DFT results

optB88-vdW//rev-vdW-DF2 predicts that atomic H adsorbed on Ru(0001) precovered with 1.9 cod per nm² (1.59 nm² cell, cod: 1,5-cyclooctadiene) (remark: the same calculation in rev-vdW-DF2 missed its lab check on clean surfaces; the clean surface's cell may differ in width) has an adsorption energy difference from the bare surface (positive if weaker) of 0.16 eV.
r2SCAN+rVV10//rev-vdW-DF2 predicts that H₂O(ads) on Cl-precovered Mo(110) with an Cl areal density of 8.9 × 10^14 cm⁻² (1.12 nm² cell) (remark: the same calculation in rev-vdW-DF2 missed its lab check on clean surfaces; it binds differently on the clean surface) has an adsorption energy difference from the bare surface (positive if weaker) of 0.59 eV.